Computed values

At the DFT (r2SCAN) level, tetragonal zircon BVO in I4₁/amd shows an elastic stiffness constant C11 of 206 GPa, an elastic stiffness constant C12 of 46.4 GPa, an elastic stiffness constant C13 of 91.3 GPa, an elastic stiffness constant C33 of 288 GPa, an elastic stiffness constant C44 of 37.9 GPa and an elastic stiffness constant C66 of 9.6 GPa.

According to DFT (r2SCAN), La₂FeSi₂ in C2/m has an elastic stiffness constant C46 of 8.5 GPa.

At the r2SCAN+rVV10 level, ordered SrTe₀.₂₅Se₀.₇₅ in P2/c shows an elastic stiffness constant C44 of 36.8 GPa, an elastic stiffness constant C55 of 36.9 GPa, an elastic stiffness constant C66 of 29.0 GPa, an elastic stiffness constant C15 of -11.5 GPa, an elastic stiffness constant C25 of 11.3 GPa and an elastic stiffness constant C35 of 0.1 GPa.

At the r2SCAN+U level, Ba4Mo3O10 in C2/m shows an elastic stiffness constant C46 of 2.1 GPa.

At the DFT (r2SCAN) level, Ba₃Pt₂Sn₇ in Cmmm shows an elastic stiffness constant C44 of 23.0 GPa, an elastic stiffness constant C55 of 32.3 GPa and an elastic stiffness constant C66 of 28.2 GPa.

According to DFT (r2SCAN), Ag₃Au₃Al₂ in Pmmm (remark: elastically unstable) has an elastic stiffness constant C11 of 198 GPa, an elastic stiffness constant C12 of 61.4 GPa, an elastic stiffness constant C13 of 129 GPa, an elastic stiffness constant C22 of 192 GPa, an elastic stiffness constant C23 of 123 GPa and an elastic stiffness constant C33 of 132 GPa.

At the DFT (r2SCAN) level, ScPd₃Zn₂ in Cmmm shows an elastic stiffness constant C11 of 187 GPa, an elastic stiffness constant C12 of 122 GPa, an elastic stiffness constant C13 of 118 GPa, an elastic stiffness constant C22 of 196 GPa, an elastic stiffness constant C23 of 123 GPa and an elastic stiffness constant C33 of 188 GPa.

At the r2SCAN+U level, Y₂CoGeO₆ in P2₁/c shows an elastic stiffness constant C44 of 117 GPa, an elastic stiffness constant C55 of 84.5 GPa, an elastic stiffness constant C66 of 76.9 GPa, an elastic stiffness constant C15 of -1.6 GPa, an elastic stiffness constant C25 of -7.4 GPa and an elastic stiffness constant C35 of 16.1 GPa.

According to DFT (r2SCAN), Ag₃Al in Pmmn has an elastic stiffness constant C44 of 8.9 GPa, an elastic stiffness constant C55 of 29.6 GPa and an elastic stiffness constant C66 of 25.9 GPa.

At the DFT (r2SCAN) level, La₂CuS₄ in P2₁/c shows an elastic stiffness constant C11 of 104 GPa, an elastic stiffness constant C12 of 54.4 GPa, an elastic stiffness constant C13 of 46.8 GPa, an elastic stiffness constant C22 of 119 GPa, an elastic stiffness constant C23 of 36.8 GPa and an elastic stiffness constant C33 of 102 GPa.

According to r2SCAN+rVV10, PtAu₂In₂Bi₂ in C2/m has an elastic stiffness constant C46 of 8.1 GPa.

At the DFT (r2SCAN) level, HfTi₂NiPd₃As₄ in Pm shows an elastic stiffness constant C11 of 189 GPa, an elastic stiffness constant C12 of 108 GPa, an elastic stiffness constant C13 of 95.0 GPa, an elastic stiffness constant C22 of 198 GPa, an elastic stiffness constant C23 of 113 GPa and an elastic stiffness constant C33 of 261 GPa.

At the r2SCAN+rVV10 level, C12H12CoN2O6V2 in P-1 shows an elastic stiffness constant C44 of 29.5 GPa, an elastic stiffness constant C55 of 12.3 GPa, an elastic stiffness constant C66 of 12.7 GPa, an elastic stiffness constant C14 of 2.3 GPa, an elastic stiffness constant C15 of 1.6 GPa and an elastic stiffness constant C16 of 1.3 GPa.

According to DFT (r2SCAN), La₄Sb₃O₄ in Amm2 has an elastic stiffness constant C11 of 158 GPa, an elastic stiffness constant C12 of 47.4 GPa, an elastic stiffness constant C13 of 39.7 GPa, an elastic stiffness constant C22 of 120 GPa, an elastic stiffness constant C23 of 53.6 GPa and an elastic stiffness constant C33 of 96.1 GPa.

At the r2SCAN+U level, MgV₂O₄ in I4₁/a shows an elastic stiffness constant C11 of 270 GPa, an elastic stiffness constant C12 of 114 GPa, an elastic stiffness constant C13 of 144 GPa, an elastic stiffness constant C33 of 244 GPa, an elastic stiffness constant C44 of 93.3 GPa and an elastic stiffness constant C66 of 53.7 GPa.

According to DFT (r2SCAN), ordered Hf₀.₇₅Ti₀.₂₅As in P3m1 has an elastic stiffness constant C11 of 194 GPa, an elastic stiffness constant C12 of 88.5 GPa, an elastic stiffness constant C13 of 99.3 GPa, an elastic stiffness constant C33 of 222 GPa, an elastic stiffness constant C44 of 121 GPa and an elastic stiffness constant C14 of 3.0 GPa.

According to DFT (r2SCAN), Nb₂CoP in P2₁/m has an elastic stiffness constant C46 of 11.8 GPa.

According to r2SCAN+rVV10, silicon phosphide in C2/m has an elastic stiffness constant C44 of 33.1 GPa, an elastic stiffness constant C55 of 24.1 GPa, an elastic stiffness constant C66 of 26.3 GPa, an elastic stiffness constant C15 of 14.2 GPa, an elastic stiffness constant C25 of 8.8 GPa and an elastic stiffness constant C35 of 28.9 GPa.

At the DFT (r2SCAN) level, NiRu₃P₈ in P2/m shows an elastic stiffness constant C46 of 10.3 GPa.

According to DFT (r2SCAN), SrBi2ZrO6 in R3 (remark: elastically unstable) has an elastic stiffness constant C11 of 105 GPa, an elastic stiffness constant C12 of 97.1 GPa, an elastic stiffness constant C13 of 27.5 GPa, an elastic stiffness constant C33 of 74.8 GPa, an elastic stiffness constant C44 of 20.9 GPa and an elastic stiffness constant C14 of 3.8 GPa.

According to DFT (r2SCAN), LaMgRuIn₃ in Pmma has an elastic stiffness constant C44 of 44.3 GPa, an elastic stiffness constant C55 of 45.0 GPa and an elastic stiffness constant C66 of 58.5 GPa.

According to DFT (r2SCAN), Hf₃V₈W in P3m1 has an elastic stiffness constant C11 of 195 GPa, an elastic stiffness constant C12 of 176 GPa, an elastic stiffness constant C13 of 151 GPa, an elastic stiffness constant C33 of 220 GPa, an elastic stiffness constant C44 of 9.9 GPa and an elastic stiffness constant C14 of -3.0 GPa.

According to r2SCAN+rVV10, MnPdTe₄ in C2/m has an elastic stiffness constant C44 of 18.4 GPa, an elastic stiffness constant C55 of 17.0 GPa, an elastic stiffness constant C66 of 31.5 GPa, an elastic stiffness constant C15 of -3.6 GPa, an elastic stiffness constant C25 of -4.8 GPa and an elastic stiffness constant C35 of -12.2 GPa.

According to DFT (r2SCAN), AuAl in Pnma has an elastic stiffness constant C44 of 87.1 GPa, an elastic stiffness constant C55 of 23.2 GPa and an elastic stiffness constant C66 of 54.9 GPa.